Q: What does r2SCAN molecular dynamics give for the recoil ejection of TiO from the surface of initially bare TiN(100), with N replaced by 2 O at 11.2 per nm² (TiO kicked as a unit along the outward surface normal, shared ligands included, bound by 4 Ti-O and 2 O-Ti bonds, Ti 0.44 Å below the topmost atom, 0.71 nm² supercell, T = 0 K, one 11.08 eV recoil trajectory)?
A: The force pulling the TiO back (at 111.62 fs) is 0.68 eV/Å, the force pulling the TiO back (at 148.1 fs) is 0.28 eV/Å and the force pulling the TiO back (at 190.21 fs) is 0.15 eV/Å.

Task: estimate the DD-PBE0 result for a substitutional fluorine impurity (F_O) in an amorphous oxide of In and Zn in the atomic ratio 1:3 (average over sites) (remark: a learned potential made the glass; not checked against measurements; some sites trap no further electrons; some of its traps are shallow in r2SCAN, and may ionise in a larger cell).
Answer: transition level below conduction band (+1/-1) -1.03 eV

Task: estimate the PBEsol (partly with r2SCAN force constants) + T-matrix and Boltzmann transport result for K on In's site in zinc-blende InP in F-43m (charge -2, K relaxed off the site, no free-carrier scattering, 1e20 defects/cm³) (remark: the same calculation in r2SCAN missed its lab check on dopants that give free carriers).
Answer: lattice thermal conductivity at 300 K (with only the defect's mass change) 31.9 W/(m K)

Q: What does rev-vdW-DF2 give for the surface reaction MoI4* + SiH3* → MoI3* + SiH3I* on an Mo/Si-terminated (110) slab of tetragonal MoSi2 (remark: this method puts whole depositions too far uphill)?
A: The reaction energy (each species adsorbed separately) is 0.33 eV.